DFT results

When SrCa2Cu2 [Cmc21] is calculated with r2SCAN+rVV10, the interband ε$_{2}$ at 3 eV is 3.3 and the interband ε$_{2}$ at 5 eV is 2.3.
When FePt5Sb [P4/mmm] is calculated with r2SCAN+SOC, the magnetocrystalline anisotropy constant is -2.05 MJ/m³ and the magnetocrystalline anisotropy energy is -1.5 meV per magnetic atom.
When MoLaBO$_{6}$ [P2$_{1}$/c] is calculated with r²SCAN, the E$_{form}$ is -2.83 eV atom⁻¹.
We ran r²SCAN on Tl2Cu(SO4)2·6H2O [P21/c] and found that its stiffness matrix element C$_{44}$ is 9.1 GPa, its stiffness matrix element C$_{55}$ is 15.1 GPa, its stiffness matrix element C$_{66}$ is 5.9 GPa, its stiffness matrix element C$_{15}$ is -7.5 GPa, its stiffness matrix element C$_{25}$ is 0.7 GPa and its stiffness matrix element C$_{35}$ is -3.4 GPa.
When Ag$_{8}$Ge [I4/mmm] is calculated with r²SCAN, the cell volume per atom is 17.3 Å3/atom.
When Sc6Rh2In [Immm] is calculated with r²SCAN, the net magnetic moment μ is 0.04 Bohr magnetons per atom.
When SnCu$_{3}$ [I4/mmm] is calculated with r²SCAN, the calculated band-gap energy (incl. SOC) is 0.00 eV. As measured, SnCu3 (phase not stated) has a band gap of 0 eV (a metal, no gap).
When CuAs$_{4}$S$_{3}$Cl [Pbcm] is calculated with r2SCAN+SOC, the hole-band spin splitting is 0.00 meV, the valence-band linear Rashba/Dresselhaus spin-splitting coefficient is 0.00 eV Å, the conduction-electron spin splitting is 0.00 meV and the SOC-induced spin-splitting parameter α (conduction band) is 0.00 eV Å.